compound & space group & theory & net magnetic moment [μB per atom] \\
\hline
orthorhombic Br$_8$FPa$_2$ & Immm, orthorhombic & r2SCAN+rVV10 & 0.00 \\